Calculated properties

cubic BN (F-43m) ([111] tensile deformation with full transverse and shear relaxation) was studied in RPBE, where its true stress at 1% tensile strain equals 8.90 GPa, its true stress at 2.5% tensile strain equals 21.0 GPa, its true stress at 5% tensile strain equals 37.8 GPa, its true stress at 7.5% tensile strain equals 49.2 GPa, its true stress at 8.8% tensile strain equals 51.5 GPa and its true stress at 9.6% tensile strain equals 52.1 GPa.
A Zn atom (bonded to 4 O; 3.51 Å from the defect) at an O vacancy holding two H (charge 0; as two H on metals; the missing O was bonded to 2 In and 1 Ga; nearest metals Ga at 1.8 Å, In at 2.3 Å, Zn at 2.8 Å, In at 2.9 Å and Zn at 3.5 Å) in melt-quenched amorphous InGaZnO4 (quench rate 270 K/ps) was studied in LAK on r²SCAN geometries (remark: such values missed their lab check; a learned potential made the glass; includes a lasting rearrangement of the glass), where its zinc-67 quadrupolar coupling C_Q equals 38.9 MHz.
Within r²SCAN-D4 on a saddle from the learned potential OrbMol-v2, the gas-phase silylation MoCl4 + Si2H6 → Mo(SiH3)Cl3 + SiH3Cl (remark: not checked against measurements; DFT didn't confirm this saddle) is found to have a transition-state electronic energy relative to the separated reactants (triplet path) of 94.7 kJ/mol.
Within r²SCAN, a near-interface C dangling bond with three Si back-bonds at SiO2 on both polar faces of 4H-SiC, in model 2 (0.8 Å into the 4H-SiC from interface 2, the C face, (000-1), of 4H-SiC against SiO2, total charge 0, reaction: C• + H2 → C-H + H) (remark: one path at one site in one model; the same calculation in HSE06 missed its lab check) is found to have a relative energy of the initial state (zero: separated neutral dangling bond and H2 gas molecule) of 0.06 eV, an apparent activation energy relative to the separated neutral dangling bond and gas-phase H2 of 0.48 eV, a ΔE_FS vs. DB⁰ + H2(g) of 0.14 eV and a reaction energy at infinite separation of reactants and products of 0.21 eV.
the aqueous-phase reaction of Si(OH)3-OH with water that breaks the Si–O bond (neat H₂O, 3 added explicit H₂O, associative route other than the lowest-lying one located) was studied in PBE0-D3(BJ)/SMD//B3LYP-D4 (remark: this method missed its lab check), where its free energy of activation ΔG_act (25 °C, max. rise from reactants or any prior minimum) equals 88.0 kJ mol⁻¹.
the gas-phase ion-pair formation e⁻ + IrOI → IrI⁺ + O⁻ + e⁻ was studied in PBE0-D3(BJ)//ωB97X-D3(BJ) (remark: not checked against measurements; a ground state's spin is unsure), where its 0 K thermochemical threshold energy equals 11.92 eV.
Within ωB97M-V/C-PCM//B3LYP-D4, HF(aq) + Zn(OH)(OSn(OH)3)(H2O)2(aq) → Sn(OH)4(aq) + ZnF(OH)(H2O)2(aq) (undissociated species, c = 1 mol/L, pure H2O as implicit solvent only) (remark: checked against only a few measurements) is found to have a Δ_rG(25 °C) of -45.5 kJ mol⁻¹.
A surface Hf atom (bonded to 6 O, and to Cl of the adsorbate; 3.1 Å below the adsorbate-free surface's top heavy atom) beside intact adsorbed SiCl4 on a-HfO2 functionalized with OH at 6.7 groups/nm² (surface coverage 0.84 nm⁻²) was studied in r²SCAN on r²SCAN+rVV10 geometries (remark: one small patch, and a learned potential made the glass; at best metastable, as a reacted form is lower), where its atoms-in-molecules (AIM) charge on Hf in the ground state equals 2.65 e and its Bader atomic charge q(Hf) in the core-hole final state, hole charge counted equals 2.78 e.